First-principles data

reaction Ru(cymene)(chd)* + O* → Ru(cymene)* + cyclo[CH(O)CH2CH2CHCHCH]* on Ru(0001), chd: 1,3-cyclohexadiene, cymene: p-cymene by harmonic transition-state theory on rev-vdW-DF2 (remark: this method missed its lab check on barriers; the path may rise further; the barrier may be too low, as DFT didn't follow the whole path; only an estimate, as no saddle converged) => base-10 logarithm of the per-site forward rate constant in s⁻¹ at 200 °C and unit coverages -16.9, base-10 logarithm of the per-site forward rate constant in s⁻¹ at 300 °C and unit coverages -11.3, base-10 logarithm of the per-site forward rate constant in s⁻¹ at 400 °C and unit coverages -7.4, log10 of the reverse rate coefficient in s⁻¹ per surface site at 300 °C, for unit coverages of the reacting species -24.7
amorphous InGaZnO$_{4}$ generated with a cooling rate of 270 K/ps, O atom (neighbours Zn at 1.90 Å (which has 4 O), Zn at 1.95 Å (4 O), In at 2.09 Å (5 O), Zn at 2.09 Å (5 O); 3.29 Å from the defect) at an O vacancy (charge 0; the missing O was bonded to 1 In, 1 Ga and 1 Zn; nearest metals Ga at 1.6 Å, In at 2.4 Å, Zn at 2.5 Å, Zn at 2.8 Å and In at 3.0 Å) by r2SCAN ΔSCF (remark: not checked against measurements; a learned potential made the glass; it may ionize in a larger cell) => O 1s core-level binding energy shift relative to the O average in the defect-free film -0.43 eV
β-Si$_{3}$N$_{4}$(0001) (6.0 OH/nm², 6.0 NH/nm²), ordered monolayer of the aminosilane C8H21NSi (O-H* + R-SiMe2(NMe2) → O-SiMe2R* + HNMe2, R = butyl), surface density 2 molecules per nm², 1 in each cell by optB88-vdW on rev-vdW-DF2 geometries (remark: not checked against measurements) => grafting energy per molecule from the vapour onto the ungrafted surface (favourable when negative) -1.34 eV
diamond cubic Si (space group Fd-3m), In on Si's site next to interstitial Si, in its lowest form at each charge by HSE06 hybrid DFT => lowest eigenvalue of the elastic dipole tensor in charge state +1, with the Fermi level at the VBM (positive for lattice expansion) 9.4 eV, median eigenvalue of P$_{ij}$ for q = +1 and E$_{F}$ = E$_{v}$ (positive = lattice expansion) 9.4 eV, P$_{max}$(q = +1, E$_{F}$ = E$_{VBM}$), largest eigenvalue of the elastic dipole tensor (positive = expansion) 19.6 eV
Rh(C2H5)Cl2* + H* -> RhCl2* + C2H6* on Rh (111) by rev-vdW-DF2 => Rh-C bond length in the transition state (breaking bond) 2.16 Å, C–H distance in the transition state, forming bond 1.63 Å, rigid-slab imaginary frequency at the first-order saddle point, given as a positive number 775 cm^-1, Bader charge on the adsorbate in the transition state (net) -0.37 e, zero-point vibrational energy correction to the forward reaction barrier 0.04 eV
HfRuGe (space group P-62m, #189), structure optimized with r2SCAN by HSE06 hybrid DFT => ⟨v$_{F}$⟩ 6.58 ×10⁵ m/s
an isolated pair of neutral H and Y atoms, lowest electronic state found, spin-unrestricted by scalar-relativistic MP2 (remark: unlike r2SCAN's) => number of excess majority-spin electrons at a distance of 0.25 Å 2, number of excess majority-spin electrons at a distance of 0.3 Å 2, number of excess majority-spin electrons at a distance of 0.45 Å 0.00, number of excess majority-spin electrons at a distance of 0.5 Å 0.00
reaction of HfCl$_{4}$ with CH$_{3}$OH to form Hf(CH$_{3}$O)Cl$_{3}$ and HCl in the gas phase by ωB97M-V//ωB97X-D3(BJ) (remark: this method missed its lab check on activation energies) => enthalpic barrier at 298 K from infinitely separated reactants along the singlet reaction path -3.7 kJ/mol
the aqueous cleavage of the Si-Si bond of SiHF-Si on an edge of a ten-atom cage cut from silicon and capped with H, as on a (100) face (a cluster model of silicon) by HF2⁻, 3 further explicit waters, etchant at 1 mol/L, associative path by ωB97M-V/SMD//B3LYP-D4 (remark: this method missed its lab check) => ΔG(separated reactants → reactant complex) at 25 °C 16.3 kJ/mol, Gibbs free energy of the intermediate (adduct) relative to the separated reactants at 25 °C 8.8 kJ/mol, Gibbs energy of the second transition state relative to the separated reactants (Si-F forms, Si-Si breaks and 2 H transfers, 25 °C) 60.1 kJ/mol, ΔG$_{PC}$ relative to isolated reactants (T = 25 °C) -98.5 kJ/mol
hydroxylated m-ZrO$_{2}$(-111) with 4.5 bridging OH/nm², bis(ethylcyclopentadienyl)ruthenium adsorbed on a full inhibitor layer of butanal (bound by butanal + H* → C4H9O*; 3.0 per nm²), less one molecule per cell,, cell footprint 1.33 nm², gas pressure set to 10 Pa by transition-state theory on rev-vdW-DF2//r2SCAN+rVV10 (remark: not checked against measurements; with estimated vibrations) => lg θ$_{eq}$ for molecular adsorption at 250 °C, with no reactions considered -6.1
alpha-quartz SiO$_{2}$, nearest-neighbor Cu$_\text{i}$–Al$_\text{Si}$ pair, charge +1, spin 1/2, about C1 symmetry, nucleus: O with 2 Si at 1.63 to 1.64 Å, 2.62 Å from the atom with the most spin by r2SCAN on HSE06 geometries (remark: in a test radical the isotropic part was over 25% off the all-electron value) => ¹⁷O isotropic hyperfine coupling constant -14.4 MHz, uniaxial hyperfine constant b of the oxygen-17 nucleus (A∥ = a + 2b) -3.53 MHz
amorphous indium gallium zinc oxide with an atomic ratio of In:Ga:Zn = 3:1:2, Ga atom (bonded to 5 O; 3.15 Å from the defect) at an O vacancy (charge +2; the missing O was bonded to 2 In and 1 Ga; nearest metals Ga at 2.4 Å, In at 2.6 Å, Ga at 3.2 Å, In at 3.3 Å and Zn at 3.4 Å) by LAK on r2SCAN geometries (remark: such values missed their lab check; a learned potential made the glass) => ⁷¹Ga quadrupolar coupling constant C_Q 20.6 MHz
gas-phase reaction Zr(MeCp)2Me(OMe) → Zr(MeCp)Me(OMe) + MeCp by r2SCAN-D4//PBE0-D3(BJ) (remark: not checked against measurements) => bond dissociation enthalpy at 298 K 362.3 kJ/mol
amorphous In-Ga-Zn oxide (In:Ga:Zn = 1:2:1), O atom (bonded to 3 In and 1 Ga; 3.75 Å from the defect) at interstitial H (charge -1; as a hydroxyl; nearest metals Zn at 2.5 Å, Zn at 2.5 Å, Zn at 2.5 Å, Ga at 3.2 Å and Ga at 3.2 Å) by r2SCAN meta-GGA (remark: not checked against measurements; a learned potential made the glass; metals trap two of the electrons, and in HSE06 such forms are almost never as stable as charge +1; includes a lasting rearrangement of the glass; without the cell's charged background, about 0.2 eV higher per unit of positive charge; with the core hole its sign may differ) => initial-state ΔBE(O 1s) vs. the O mean in the defect-free film 0.30 eV, defect-induced initial-state shift in the O 1s binding energy of the same atom -0.02 eV
B-Ta2O5 (space group C2/c), F on O's site, on the 8f site with 2 Ta neighbours at a mean 1.92 Å by HSE06 hybrid DFT => nearest-neighbor F-Ta distance (charge state +1) 2.01 Å, distance of the F atom from the lattice site, charge +1 0.07 Å, nearest-neighbor F-Ta distance (charge state 0) 2.05 Å, distance of the F atom from the lattice site, charge 0 0.09 Å
gas-phase reaction Ir(allyl)(CO)2 → Ir(allyl)(CO) + CO by ωB97M-V//PBE0-D3(BJ) (remark: not checked against measurements) => bond dissociation enthalpy at 298 K 236.6 kJ/mol, Gibbs free energy of reaction at 298 K and 1 bar 189 kJ/mol, Gibbs free energy of reaction at 500 K and 1 bar 156 kJ/mol, Gibbs free energy of reaction at 700 K and 1 bar 124 kJ/mol
gaseous MnH2, name: manganese dihydride by ωB97M-V//ωB97X-D3(BJ) => contribution of hydrogen 1s atomic orbitals to the molecular orbital that loses an electron on vertical ionization 96 %, r$_{rms}$ of the orbital vacated on vertical ionisation 1.9 Å
ordered In$_{0.125}$Al$_{0.875}$N (space group Cm, #8), As$_\text{i}$ defect, atomically ordered alloy by DD-RSH-CAM (remark: the guest may have taken a host atom's site) => nearest-neighbor As-N distance (charge state +5) 1.78 Å
CoAl (space group Pm-3m, #221), F$_\text{i}$ defect, F at its preferred site, with 2 Al and 2 Co in its coordination shell by r2SCAN meta-GGA (remark: run without spin, though r2SCAN would give the crystal moments) => minimum F-Al distance 1.86 Å, minimum F-Co distance 1.86 Å, shortest distance from F to any Co site of the undistorted host lattice 1.49 Å
Al (space group Fm-3m), Ru-F pair (Ru on Al's site and F off-centre on a vacant Al site), 108-site supercell, 4.46 Å apart, on lattice sites 4.88 Å apart, sharing 1 host neighbour, F beside 3 Al by r2SCAN meta-GGA => minimum F-Al distance 1.93 Å, off-center displacement of F 1.56 Å
single gas-phase pair of neutral Cl and Hf atoms, lowest electronic state found, classical scattering, repulsive part of the potential, Hf projectile on a stationary Cl target, lab-frame energy by scalar-relativistic r2SCAN (remark: not checked against measurements) => nuclear stopping cross section at 603 eV 691 eV Å², nuclear stopping cross section at 1810 eV 1270 eV Å², nuclear stopping cross section at 6035 eV 2230 eV Å², nuclear stopping cross section at 18105 eV 3470 eV Å²
gas-phase electron-impact dissociative ionization e + MnH(CO)$_{2}$ → MnH(CO)⁺ + CO + 2e by ωB97M-V//ωB97X-D3(BJ) (remark: not checked against measurements; a ground state's spin is unsure) => E$_{th}$ (thermochemical, 0 K) 7.34 eV
W$_{2}$C (space group P-31m, #162), vacancy-mediated migration of cobalt, substitutional on the W site, paired with V_W by RPBE on r2SCAN geometries (remark: not checked against measurements; a lower path may be missing; activation energies built on it missed their lab check) => migration barrier E$_{m}$ (∥ [001]) 2.81 eV, upper bound on the 3D migration barrier 2.81 eV, maximum saddle-point energy of the dopant-moving jumps, with the lowest dopant–vacancy pair as zero 1.78 eV
wurtzite AlN (space group P63mc), Pb on Al's site, charge +1, no free-carrier scattering, averaged over directions by HSE06 (partly with r2SCAN force constants) + T-matrix and Boltzmann transport (remark: the same calculation in r2SCAN missed its lab check on dopants that give free carriers; the defect's scattering is probably a little low; from a small supercell, whose images affect the defect strongly) => phononic thermal conductivity at 300 K with 1 × 10¹⁷ defects per cubic centimeter 336 W/m-K, 300 K lattice thermal conductivity at a defect density of 1E18 cm-3 313 W/m-K, lattice heat conductivity for 1 × 10¹⁹ defects per cubic centimeter at 300 K 243 W/m-K, lattice contribution to the thermal conductivity at 300 K with 1 × 10²⁰ defects per cm³ 115 W/m-K, lattice thermal conductivity (LTC) with 1 × 10^21 defects/cm^3 at T = 300 K 28.5 W/m-K